Computed values

- monoclinic HfO2 in P21/c, interstitial Ru, net spin 0 μB at charge 0 and 1 μB at charge -1, in a metastable form at charge 0: DD-r2SCAN (remark: a lower electronic state was found; one charge is never the lowest (negative U); from an extrapolated curve; such barriers missed their lab check, and real ones can be far lower) classical barrier for electron capture at charge state 0 (configuration-coordinate diagram) 0.00 eV